crystal, space group, system, theory, remark, result
H-elimination step cyclo[CH(O)CHCHCHCH]* → cyclo[CCH(O)CHCHCH]* + H* on an Ru(10-15) slab, -, -, harmonic transition-state theory on rev-vdW-DF2, this method missed its lab check on barriers, "log₁₀ of the forward rate constant kf (s⁻¹) at 200 °C 9.0; log₁₀ of the forward rate constant kf (s⁻¹) at 300 °C 9.7; log₁₀ of the forward rate constant kf (s⁻¹) at 400 °C 10.2; log10(k_rev/s⁻¹) at 300 °C, per site at unit coverages 7.3"
amorphous SiO2 with 4.1 F atoms/nm², -, "C atom (in C2H4O; bonded to H, O and C, and to O of the surface) of reacted MeCHO (inserted into a surface Si-O bond), coverage 0.69 per nm²", PBEsol ΔSCF on r²SCAN+rVV10 geometries, "its lab check passed, but had no case like this; one small patch, and a learned potential made the glass; the surface is metastable, as it has a lower form; other products may be lower", "C 1s binding energy (referenced to the vacuum level of the adsorbate-free surface, calibrated to one measured line) 294.34 eV"
β-Si3N4(0001) with 6.0 × 10¹⁴ cm⁻² OH and 6.0 × 10¹⁴ cm⁻² NH, -, "reaction O-H* + Ru(EtCp)2 → O-Ru(EtCp)* + EtCpH (Ru(EtCp)2 = bis(ethylcyclopentadienyl)ruthenium), 1.50 nm² cell", ωB97M-V//r²SCAN+rVV10, r2SCAN+rVV10 missed its lab check on barriers; the slab has a lower form, "ETS − EIS, with the adsorbed state as initial state (IS) 2.08 eV; saddle-point energy relative to the isolated reactants 1.09 eV"
a-InGaZnO4 at a low density of 5.53 g/cm³, -, "Zn atom (bonded to 4 O at 1.93 to 2.08 Å), defect-free, quenched sample 6", r²SCAN with semicore states, "such values missed their lab check; a learned potential made the glass; the sign means little, as η is near 1", nuclear quadrupole coupling constant C_Q of ⁶⁷Zn 22.3 MHz
Y substitutional at the Mo site of freestanding single-layer 2H-MoTe2, -, -, HSE, "such sites, shapes and spins missed their lab check", "atomic charge of Y by Bader partitioning, total charge -1 1.65 e; nearest-neighbor Y–Te distance in charge state -2 2.92 Å; atomic charge of Y by Bader partitioning, total charge -2 1.64 e"
Al on Hf's site in a stack of monoclinic HfO2(001) between TaC(001) electrodes, -, "8.7 Å from the electrode's outer plane at interface 1, in the monoclinic HfO2, at a site bonded to 7 O, 7.5×10¹³ per cm²", r²SCAN, one site in one model; not checked against measurements, "formation energy with EF pinned to the electrode's Fermi level, against fcc Al and hcp Hf 1.64 eV"
ordered Hf0.5Zr0.5O2, P21, "point defect C_i, an ordered alloy", DD-RSH-CAM, a lower state may be missing; this method missed its lab check, max. stable charge state q 4 e; lowest charge state that is stable -2 e
substitutional Al on one Si site 4.6 Å below the Si-terminated NiSi2(111) surface, -, -, BEEF-vdW on rescaled rev-vdW-DF2 geometries, the same calculation in rev-vdW-DF2 missed its lab check on pure metals, "substitution energy E_sub (Al on the Si site, elemental solid reference states) -0.78 eV"